1. monoclinic gallium oxide, Sb substitutional on Ga, charge +1, spin 1/2, on the Ga site with 6 O at a mean 2.00 Å, about Cs symmetry, nucleus: Sb with 6 O at 2.05 to 2.17 Å, part of the defect and with the most spin: HSE (remark: this charge is never the stable one; the isotropic part lacks core polarization) ¹²¹Sb principal hyperfine coupling constant of smallest magnitude 16950 MHz, ¹²¹Sb HFC tensor principal value (intermediate in magnitude) 16959 MHz, largest-magnitude principal component of A(¹²¹Sb) 16980 MHz